Calculated properties

1. AlBNP [P3m1], (11-20) surface, 11.1-Å-thick slab: GGA-PBEsol ionization potential 5.0 eV
2. W2S2SeTe [P3m1], neutral W vacancy (next to 3 S and 3 Se), 24-atom cell: r2SCAN+D3(BJ) (remark: doubtful) net spin moment of the cell 0.435 μB, largest spin moment on one atom 0.069 μB
3. low quartz (SiO2), (0001) surface, 7.4-Å-thick slab: GGA-PBE electron affinity 4.9 eV [observed: SiO2 (amorphous): electron affinity 0.9 eV (298 K)]
4. In2Ga2P3As [R3m], (11-20) surface, 8.2-Å-thick slab: GGA-PBE mean distance to the nearest neighbour 2.436 Å, distance between the film's outermost nuclei 7.204 Å, shortest distance between two atoms 2.350 Å